DFT-PBEsol gives monoclinic (P21/c) HfO2 with Gd on 12.5% of the cation sites, Ge on 6.25% of the cation sites and compensating vacancies on 3.12% of the O sites (stress-free, one quasi-random Hf26Gd4Ge2O62 cell) (remark: not checked against measurements; a more distorted form of the stress-free monoclinic phase is lower) an ε_∞ (mean) of 4.80.
r²SCAN+rVV10 predicts that P42/nmc-phase HfO2 with 6.25% Gd and 3.12% Si cation substitution, compensated by vacancies on 1.56% of the O sites (stress-free, one quasi-random Hf29Gd2SiO63 cell) (remark: not checked against measurements; the tetragonal cell is distorted, and is tetragonal only on average; the cell is held, and may deform if free; the atoms moved further after the cell was relaxed, which leaves some stress) has an ε_∞ (mean) of 4.66.
DFT (LDA) gives ZrO2 in the tetragonal P42/nmc phase with 18.8% titanium substitution on the cation sublattice (stress-free, one quasi-random Zr26Ti6O64 cell) (remark: not checked against measurements) an ε_∞ (mean) of 5.84.
DFT-PBEsol gives tetragonal (P42/nmc) ZrO2 (clamped to the polar phase's (101) plane at +2% biaxial strain, in its own lowest orientation) (remark: not checked against measurements) an ε_∞ (mean) of 5.54.
r²SCAN+rVV10 predicts that barium-doped tetragonal ZrO2 (space group P42/nmc) with Ba on 3.12% of its cation sites and compensating vacancies on 1.56% of its O sites (clamped to the polar phase's (111) plane at 0% biaxial strain, in its own lowest orientation, one quasi-random Zr31BaO63 cell) (remark: not checked against measurements) has an ε_∞ (mean) of 5.05.
DFT-HSE06 predicts that polar orthorhombic (Pca21) Hf0.25Zr0.75O2 with Ca on 3.12% of the cation sites and compensating vacancies on 1.56% of the O sites (stress-free, one quasi-random Zr24Hf7CaO63 cell) (remark: not checked against measurements) has an ε_∞ (mean) of 4.56.
DFT-PBEsol gives tetragonal (P42/nmc) ZrO2 with Ga on 6.25% of the cation sites, Sc on 6.25% of the cation sites and compensating vacancies on 3.12% of the O sites (stress-free, one quasi-random Zr28Ga2Sc2O62 cell) (remark: not checked against measurements) an ε_∞ (mean) of 5.46.
DFT-r2SCAN gives Nd-doped monoclinic Hf0.5Zr0.5O2 (P21/c) with Nd on 18.8% of cation sites and charge-compensating vacancies on 4.69% of O sites (stress-free, one quasi-random Hf13Zr13Nd6O61 cell) (remark: not checked against measurements; a more distorted form of the stress-free monoclinic phase is lower) an ε_∞ (mean) of 4.55.